Computed values

r2SCAN on HSE06 geometries gives the aluminum-carbon pair (Al_Zr–C_O) in HfZrO₄ (hafnium zirconium oxide) [No. 7] (polar orthorhombic phase, Hf and Zr in alternate (001) planes, charge 0, spin 1/2, on the O site with 1 Hf and 2 Zr at a mean 2.11 Å, about C1 symmetry, nucleus: O with 2 Hf at 2.03 to 2.14 Å and 1 Zr at 2.09 Å, 2.73 Å from the atom with the most spin) (remark: in a test radical the isotropic part was over 25% off the all-electron value) a ¹⁷O Fermi contact term of -12.1 MHz and a ¹⁷O dipolar hyperfine coupling T (A∥ = a_iso + 2T) of -4.44 MHz.
DD-PBE0 on HSE06 geometries predicts that lanthanum incorporated on the hafnium sublattice (La_Hf) in polar orthorhombic HfO₂ [No. 29] (charge +2, spin 3/2, about C1 symmetry, nucleus: O with 1 O at 2.08 Å and 4 Hf at 2.20 to 2.32 Å, 6.33 Å from the atom with the most spin) (remark: a lower, rearranged state exists; the ground state is unsure; the defect's images may have set the spin's place; the electron may be partly the host's own) has a ¹⁷O Fermi contact term of -22.0 MHz, a ¹⁷O dipolar hyperfine coupling T (A∥ = a_iso + 2T) of -21.5 MHz, an electric quadrupole interaction constant eQV_zz/h of O-17 of -6.31 MHz and a net spin within the atom's Voronoi cell of 0.393 electrons.
DD-PBE0 on HSE06 geometries predicts that F on O's site next to Ti on Zr's site in monoclinic ZrO2 [P21/c] (charge -1, spin 1, on the O site with 3 Zr at a mean 2.09 Å, about C1 symmetry, nucleus: O with 3 Zr at 2.12 to 2.20 Å and 1 Ti at 2.24 Å, 2.24 Å from the atom with the most spin) has a ¹⁷O Fermi contact term of 2.17 MHz, a ¹⁷O dipolar hyperfine coupling T (A∥ = a_iso + 2T) of -0.82 MHz, an electric quadrupole interaction constant eQV_zz/h of O-17 of -0.73 MHz and a net spin within the atom's Voronoi cell of 0.034 electrons.
DD-PBE0 on HSE06 geometries gives platinum incorporated on the aluminum sublattice (Pt_Al) in α-Al₂O₃ (charge +2, spin 1/2, about C1 symmetry, nucleus: O with 4 Al at 1.84 to 2.05 Å, 3.46 Å from the atom with the most spin) a ¹⁷O Fermi contact term of -4.41 MHz, a ¹⁷O dipolar hyperfine coupling T (A∥ = a_iso + 2T) of -5.45 MHz, an electric quadrupole interaction constant eQV_zz/h of O-17 of 2.49 MHz and a net spin within the atom's Voronoi cell of 0.029 electrons.